First-principles data

crystal & system & functional & remark & result \\
\hline
self-supporting (100)-cut sheet of orthorhombic HfO2 (polar space group Pmn2_1, No. 31) made up of 8 layers of cations & indexed on a 3.4 × 5.1 × 3.8 Å cell, with 3 H2O taken up on each face per 39 Å² cell & r2SCAN+rVV10 & not checked against measurements & percent change in the distance between cation planes 1 and 2 with respect to the bulk (counting inward from each surface and averaging the two) -3.9 %; percent change in the distance between cation planes 2 and 3 with respect to the bulk (counting inward from each surface and averaging the two) 1.6 %; percent change in the distance between cation planes 3 and 4 with respect to the bulk (counting inward from each surface and averaging the two) -0.9 %; percent change in the distance between cation planes 4 and 5 with respect to the bulk (counting inward from each surface and averaging the two) 1.0 % \\
a single Ru adatom on two layers of pseudomorphic Cu on Rh(111) & - & transition-state theory on r2SCAN+rVV10 & not checked against measurements; the program warned about an electronic state; the slab's magnetism may be an artefact; the added element's arrangement is assumed; the prefactor is assumed, and may be tenfold off; only a scale, as the barrier is under 3 kT & rate constant k_hop(25 °C) per path, easiest direction 4.1e+11 s⁻¹; rate constant k_hop(100 °C) per path, easiest direction 8.8e+11 s⁻¹; rate constant k_hop(250 °C) per path, easiest direction 2.3e+12 s⁻¹; rate constant k_hop(400 °C) per path, easiest direction 4.2e+12 s⁻¹ \\